Within PET-OMat-S (machine-learned potential), Nb on the Hf site in HfSiC₂ in R3m ((0001) biaxial strain ε∥ = +2.25% (ordered-cell indexing), 1 of 7 sublattice sites) is found to have a substitution energy of 0.47 eV.

Within PET-OMat-S (machine-learned potential), In on the Cd site in ordered Mg₀.₅Cd₀.₅SnO₃ in R3 (sublattice concentration 1/4) is found to have a substitution energy of -0.40 eV.

Se substituting for Bi in Zr2Rh2BiSb in R3m (1 in 4) was studied in GGA-PBE, where its substitution energy equals 0.29 eV.

Within GGA-PBEsol, In on the Bi site in Au-Sn-Bi compound Au₄SnBi in R3 (sublattice concentration 1/4) (remark: doubtful: it includes the strain energy of another functional's geometry) is found to have a substitution energy of -0.07 eV.

Within PET-MAD-S 1.6 (machine-learned potential), Pb on the In site in ordered In₀.₅Al₀.₅P₀.₅Sb₀.₅ in P3m1 (sublattice concentration 1/9) is found to have a substitution energy of 1.08 eV.

Within PBE+D3(BJ), Zn substituting for Sb (3-fold site) in Sb2SSeTe in R3m (1 in 14) is found to have a substitution energy of -0.21 eV.

Within LDA, B on the C site (site 4 of 5) in germanium carbide in P3m1 (sublattice concentration 1/20) (remark: doubtful: it includes the strain energy of another functional's geometry) is found to have a substitution energy of 0.73 eV.

B on the Si site (site 1 of 8) in Si₈C₇Ge in Pm (sublattice concentration 1/16) was studied in r²SCAN, where its substitution energy equals 0.75 eV.